At the PBEsol level, MoAu5 (space group P2/m) shows a minimum first-shell distance around Mo of 2.788 Å and a maximum first-shell bond length around molybdenum of 2.938 Å. According to r2SCAN, ordered Zr<sub>3</sub>Mo<sub>0.5</sub>W<sub>0.5</sub>N<sub>6</sub> (space group Cm) has a minimum first-shell distance around Mo of 1.829 Å and a maximum first-shell bond length around molybdenum of 1.884 Å. According to r2SCAN, Mo<sub>6</sub>TaNb<sub>2</sub> (space group C2/m) has a minimum first-shell distance around Mo of 2.742 Å and a maximum first-shell bond length around molybdenum of 2.787 Å. At the r2SCAN level, wolframite-type manganese molybdate (space group P2/c) (remark: doubtful) shows a minimum first-shell distance around Mo of 1.794 Å. According to r2SCAN, MoNb<sub>10</sub> (space group C2/m) has a minimum first-shell distance around Mo of 2.764 Å and a maximum first-shell bond length around molybdenum of 2.846 Å. At the HSE06+D3 level, Mo<sub>3</sub>S<sub>4</sub>Se<sub>2</sub> (space group Cm) shows a minimum first-shell distance around Mo of 2.375 Å and a maximum first-shell bond length around molybdenum of 2.506 Å.